Computed values

Ag2 Mg2 Sn2 Sr1 (R-3m), tin-119 Mössbauer spectra by r²SCAN -> Sn IS vs. CaSnO<sub>3</sub> or SnO<sub>2</sub> 1.89 mm/s, Sn quadrupole splitting 0.11 mm/s, principal component of the electric field gradient at the tin site -1.34 ×10²¹ V/m², quadrupole asymmetry parameter for tin 0.00
A15 V<sub>3</sub>Al by r²SCAN -> net magnetic moment μ 0.00 μB per atom